DFT results

## vacancy-ordered double perovskite Cs$_{2}$SnI$_{6}$, [001] axis strained uniaxially by +2%
PET-OMAD-S+D3(BJ) (machine-learned potential) results
strain energy: 0.836 meV/atom
uniaxial stress σ (positive in tension): 0.349 GPa